Ga5AlN6 (Pmm2), Ge substituting for Ga (site 1 of 3), 1 in 20 / r2SCAN / substitution energy E_sub: 2.46 eV
Ti5TaAl6 (Cmmm), Zr substituting for Ti (next to 8 Al, 1 Ta and 3 Ti), 1 in 15 / r2SCAN / substitution energy E_sub: 0.12 eV
IrRhNi2 (P4mm), Al substituting for Ni (next to 4 Ir and 8 Ni), 1 in 16 / MACE-MPA-0 (machine-learned potential) / substitution energy E_sub: -1.63 eV
CuBSSe (I2_12_12_1, #24), Ga_B defect, 1 out of 10 / SevenNet-0+D3(BJ) (machine-learned potential) / substitution energy E_sub: -0.58 eV
A15 Nb3Ge (Pm-3n, #223), Ag_Nb defect, 1 out of 24 / PBEsol / substitution energy E_sub: 0.66 eV
TiHfCN (P4mm, #99), P_C defect (site 1 of 3), 1 out of 12 / SevenNet-l3i5 (machine-learned potential) / substitution energy E_sub: 1.40 eV
ZnIn2SSe3 (P1, #1), Br_Se defect (site 2 of 3), 1 out of 15 / r2SCAN / substitution energy E_sub: 0.95 eV
orthorhombic WP2, Rh_W defect, 1 out of 12 / mBEEF (remark: doubtful: it includes the strain energy of another functional's geometry) / substitution energy E_sub: 0.56 eV